Calculated properties

GGA-PBE gives LiLaHfTiO6 (F-43m) (at 5 GPa) (remark: doubtful) a hole effective mass (harmonic mean over directions) of 1.438 m_0.